Computed values

- elementary step CCN* + * → CN* + C* on Ru(0001): rev-vdW-DF2 (remark: not checked against measurements) surface reaction energy ΔE, each adsorbate in its own cell -0.72 eV
- hydrogenated amorphous silicon carbide (a-SiC:H, 42 at.% H, Si$_{40}$C$_{44}$H$_{60}$ cell), reaction Si-CH3 + HCl → Si-Cl + CH4 of one molecule with one Si-CH3 bond, at one 1.89 Å bond picked as typical, with the attacked Si bonded to 3 C and 1 Si, and the leaving C to 3 H and 1 Si at angles of 107°, 107° and 119° to the bond: r2SCAN+rVV10 (remark: this method missed its lab check on reaction energies; the glass is a bond-switching model) ΔE$_r$ (free gas + empty glass → reacted glass + free gaseous byproduct, < 0 if favorable) -1.29 eV
- Mo(110) with 5.4 Cl per nm² on its terrace, etch step *MoOCl + *Cl → MoOCl2(g) (the Mo is an adatom, and takes Cl from the terrace), 1.12 nm² cell: rev-vdW-DF2//r2SCAN+rVV10 (remark: not checked against measurements; the open-shell product is less sure) ΔE$_{rxn}$ (to separated products) 4.73 eV, desorption energy of the volatile product 4.57 eV
- the reaction Al(CH3)* + H* → Al* + CH4* on Al-terminated γ-TiAl(110): optB88-vdW//rev-vdW-DF2 (remark: this method puts whole depositions too far uphill) surface reaction energy ΔE, each adsorbate in its own cell 0.96 eV